Computed values

Within HSEsol, the (100) surface of Zr4N3 [I4/mmm] (9.1 Å film) (remark: doubtful: it includes the strain energy of another functional's geometry) is found to have a γ_surf of 1.78 J m⁻².

Within LDA, the (1 0 0) surface plane of NbTe₄ [P4/mcc] (slab thickness = 13.0 Å) (remark: doubtful: it includes the strain energy of another functional's geometry) is found to have a γ_surf of 0.27 J m⁻².

The (100) surface of GaAl2N3 [I-4m2] (4.7 Å film) was studied in HISS (remark: doubtful: it includes the strain energy of another functional's geometry), where its γ_surf equals 2.50 J m⁻².

The (0 0 1) surface plane of Rb [I4/mmm] (slab thickness = 21.3 Å) was studied in WC, where its γ_surf equals 0.23 J m⁻².

The (100) surface of SrZn3 [C2/m] (10.6 Å film) was studied in HSE06 (remark: doubtful: it includes the strain energy of another functional's geometry), where its γ_surf equals 0.69 J m⁻².

Within sX-LDA, the (1 0 0) surface plane of BeZn₄S₅ [I4̄m2] (slab thickness = 5.6 Å) (remark: doubtful: it includes the strain energy of another functional's geometry) is found to have a γ_surf of 0.70 J m⁻².

Within LDA, the (112̄0) surface plane of InAl₃N₂As₂ [P3m1] (slab thickness = 7.3 Å) (remark: doubtful: it includes the strain energy of another functional's geometry) is found to have a γ_surf of 0.56 J m⁻².

The (0 1 0) surface plane of Zr₅NbC₆ [C2/m] (slab thickness = 4.9 Å) was studied in r2SCAN+SOC (remark: doubtful: it includes the strain energy of another functional's geometry), where its γ_surf equals 3.46 J m⁻².

Within r2SCAN, the (010) surface of MgHgS2 [Pmc21] (7.0 Å film) is found to have a γ_surf of 0.24 J m⁻².

Within PBEsol, the (1 0 0) surface plane of NiSi₂P₃ [Imm2] (slab thickness = 3.5 Å) is found to have a γ_surf of 0.85 J m⁻².

Within r2SCAN+rVV10, the (1 0 0) surface plane of YAgSe₂ [P4̄2₁m] (slab thickness = 13.2 Å) (remark: doubtful: it includes the strain energy of another functional's geometry) is found to have a γ_surf of 0.73 J m⁻².

The (1 0 0) surface plane of In₅PAs₄ [Imm2] (slab thickness = 4.3 Å) was studied in SevenNet-0 (machine-learned potential), where its γ_surf equals 0.37 J m⁻².

The (0 1 0) surface plane of Sr₂ScZrO₆ [P2₁/c] (slab thickness = 5.8 Å) was studied in PBEsol, where its γ_surf equals 1.06 J m⁻².

Within PBEsol, the (11-20) surface of Ba2PtCu [R3m] (6.7 Å film) is found to have a γ_surf of 0.59 J m⁻².

Within LDA, the (010) surface of Ba3Au4 [Immm] (11.7 Å film) (remark: doubtful: it includes the strain energy of another functional's geometry) is found to have a γ_surf of 0.94 J m⁻².

Within HSE06, the (0 0 1) surface plane of ZrPtPd₂ [Cmcm] (slab thickness = 9.2 Å) (remark: doubtful: it includes the strain energy of another functional's geometry) is found to have a γ_surf of 1.61 J m⁻².